Calculated properties

[MS-PBEl] AgAuCuPSe4 [I-4, no. 82] (remark: doubtful: the cell and its end members may not have kept one structure): alloy formation enthalpy from the I-4 parent compounds Ag2CuPSe4 and Au2CuPSe4 = -2.393 meV per atom